Calculated properties

GeSi₂Sn in Fmm2, orthorhombic, (010) facet, 14.5-Å-thick slab passivated with hydrogen
functional: DFT-r2SCAN
calculated E_gap: 0.55 eV

AgCu₄Hf₄Pd₃ in I4mm, tetragonal
functional: DFT-HSE06
density of electronic states g(E) within roughly 0.4 eV on either side of the Fermi level: 0.322 states/eV per atom
enthalpy of mixing ΔH_mix from the P4/mmm end members HfPdCu and HfAgCu: -18.38 meV/atom

In₂SeTe in P6̄m2, hexagonal
functional: DFT (LDA)
calculated E_LUMO − E_HOMO: 0.080 eV

Cd₃CsLiO₄ in Cm, monoclinic
functional: PBEsol+D3(BJ)
remark: doubtful: it includes the strain energy of another functional's geometry
E_form: -1.29 eV/atom

LaO₄Sr in Cm, monoclinic, (010) facet, 4.1 Å thick layer
functional: DFT-PBEsol
density of electronic states g(E) within roughly 0.2 eV on either side of the Fermi level: 1.127 states/eV per atom

CoNaNi₂O₆ in C2/m, monoclinic, (010) facet, 12.5 Å thick layer
functional: DFT-HSE06
E_vac − E_VBM: 6.96 eV

In₃PdPt₁₂ in P4/mmm, tetragonal, Cd incorporated on the In sublattice (site 1 of 2), 1 out of 6
functional: DFT-r2SCAN
density of electronic states g(E) within roughly 0.4 eV on either side of the Fermi level: 0.812 states/eV per atom

Au₇Zn in Fm3̄m, cubic, Ag incorporated on the Zn sublattice, 1 out of 4
functional: DFT-r2SCAN
energy of substitution: 0.19 eV

CaCo₄Sn₆, slab model of the (001) surface, ~9 Å thick, indexed on the ordered crystal's axes, outermost Sn replaced by Pb
functional: DFT (LDA)
vacuum work function: 4.53 eV

BiSeI (bismuth selenoiodide) in P2₁/m, monoclinic
functional: r2SCAN+D3(BJ)
cell parameter a: 6.810 Å
lattice parameter b: 4.225 Å
cell parameter along the c axis: 7.527 Å
interaxial angle β in the conventional cell: 92.45 degrees

NbTi5C6 in P2/m, N substituting for C (site 2 of 4), 1 in 24
functional: DFT-PBEsol
density of electronic states g(E) within roughly 0.4 eV on either side of the Fermi level: 0.235 states/eV per atom

Ga4BAs5 in R3m, neutral Ga vacancy (site 3 of 4), 70-atom cell, from the pure elements
functional: r2SCAN+D4
remark: doubtful: it includes the strain energy of another functional's geometry
formation energy E_f: 3.41 eV

γ-molybdenum monocarbide in P6̄m2, hexagonal, P incorporated on the C sublattice, 1 out of 18
functional: DFT-PBEsol
energy of substitution: 0.41 eV

Pd₅Zn₄Zr in P4/mmm, tetragonal, Al incorporated on the Zn sublattice (site 2 of 2), 1 out of 16
functional: DFT-r2SCAN
density of electronic states g(E) within roughly 0.4 eV on either side of the Fermi level: 0.415 states/eV per atom

Bi₃SbSe₂Te₄ in Pm, monoclinic
functional: PET-OMAD-S+D3(BJ) (machine-learned potential)
VRH shear modulus G: 22.55 GPa
aggregate Young's modulus Y (VRH): 57.86 GPa
highest Gamma-point phonon wavenumber of the calculated cell: 162.2 cm⁻¹
enthalpy of mixing ΔH_mix from the R3̄m end members Sb₂SeTe₂ and Bi₂SeTe₂: -0.110 meV/atom
Poisson's ratio ν_H in the Hill approximation: 0.283

Hf2Nb2Zn in I4/mmm, (110) surface, 4.7 Å film
functional: PET-OMAD-S (machine-learned potential)
E_surf: 1.82 J m⁻²

AuCu₃ in P6₃/mmc, hexagonal, Mn incorporated on the Cu sublattice, 1 out of 18
functional: BEEF-vdW
remark: doubtful: it includes the strain energy of another functional's geometry
energy of substitution: 0.06 eV

CdHg₄Te₈Zn₃ in Cmm2, orthorhombic, Li incorporated on the Zn sublattice (site 2 of 2), 1 out of 6
functional: DFT-r2SCAN
cell parameter a: 9.103 Å
lattice parameter b: 9.061 Å
cell parameter along the c axis: 12.71 Å
doped-site bond distance d_avg, averaged over the 4 nearest neighbours: 2.725 Å
relative variation of the volume per atom: -0.019 %

Pb₆S₄SeTe in Cm, monoclinic, neutral Te-on-S antisite defect (site 2 of 4), pure-element reservoirs, 36-atom supercell
functional: rVV10
formation energy E_f: 0.70 eV

CoNi₂Ru in P6̄m2, hexagonal, (112̄0) facet, 5.1 Å thick layer
functional: DFT-HSE06
calculated E_gap: 0.00 eV

Cr₅Ir in P4/mmm, tetragonal, neutral Cr monovacancy (13-fold site), 24-atom simulation cell, Cr-rich chemical potentials
functional: SevenNet-l3i5 (machine-learned potential)
formation energy E_f: 1.72 eV

Al4GaP3As2 in Cm, (010) surface, 5.9 Å film
functional: DFT-HSE06
⟨d_NN⟩: 2.359 Å
height difference between the highest and lowest nuclei in the film: 4.501 Å
minimum distance between any two atoms: 2.318 Å

Al₄CuPdY₂ in Amm2, orthorhombic, Ni incorporated on the Cu sublattice, 1 out of 4
functional: DFT-HSE06
energy of substitution: -0.74 eV

Fe₁₃Ge₃ in Pm3̄m, cubic, Cu incorporated on the Ge sublattice, 1 out of 6
functional: PBEsol+DMFT
max. long-lived d moment (PM state): 2.399 μ_B
maximum instantaneous local moment of a d shell: 2.643 μ_B

Cs₂LiNaTe₂ in P4̄m2, tetragonal, I incorporated on the Te sublattice, 1 out of 8
functional: DFT-HSE06
energy of substitution: 1.24 eV

GaRhU in P6̄2m, hexagonal
functional: DFT-PBEsol
density of electronic states g(E) within roughly 0.4 eV on either side of the Fermi level: 1.669 states/eV per atom
spin polarization around the Fermi energy: 53.48 %
largest single-site spin moment (m_max): 1.544 μ_B

Fe2Ir3 in R-3m
functional: DFT-PBEsol
elastic modulus C13: 130.4 GPa
elastic modulus C33: 558.9 GPa
elastic modulus C44: 150.1 GPa
largest single-site spin moment (m_max): 2.337 μ_B
Poisson's ratio ν_H in the Hill approximation: 0.237
speed of sound (longitudinal, polycrystalline): 5.443 km/s

B₂Co₅Si in Fmmm, orthorhombic
functional: DFT-PBEsol
density of electronic states g(E) within roughly 0.4 eV on either side of the Fermi level: 0.985 states/eV per atom
spin polarization around the Fermi energy: -23.99 %
largest single-site spin moment (m_max): 0.602 μ_B

CoCu₃Ni, slab model of the (112̄0) surface, ≈7 Å thick, Co → Pt substitution at the outermost Co sites
functional: DFT-HSE06
remark: doubtful
vacuum work function: 4.38 eV

Ti2CoGa3 in P63/mmc
functional: DFT-HSE06
calculated E_gap: 0.00 eV

PdNiPtSi2 in Pmc21
functional: DFT-r2SCAN
Pt–neighbour distance averaged over the 13 closest atoms: 2.759 Å

Co₃Fe₃Hf₄Mn₂ in P1̄, triclinic
functional: MACE-MPA-0 (machine-learned potential)
E_form: -0.35 eV/atom